First-principles data

With MS2, we obtain for half-Heusler TiNiSn (F-43m) a hole mass (harmonic mean over directions) of 0.874 m_e.